DFT results

At the HSE06 level, Ge$_{2}$S$_{5}$ in C2/m, monoclinic shows a calculated VBM–CBM gap of 1.87 eV.